Calculated properties

We ran a mean-field microkinetic model on r2SCAN+rVV10//rev-vdW-DF2 (worse than guessing on published processes) on thermal ALD of Ir on Ir(111) from Ir(hfac)(CO)2, then AlH3(N(CH3)3) (doses: 10 Pa for 2 s then 100 Pa for 10 s, with 5 s purges, hfac: hexafluoroacetylacetonate) (remark: this model missed its lab check; the model has no sink for the precursor's carbon, so any that stays limits growth; no growth of Ir, with solid AlF3 favoured; that may be false, as this functional puts deposition too far uphill; not yet steady) and found that its net per-cycle Ir growth at 200 °C is 0.022 atoms/nm².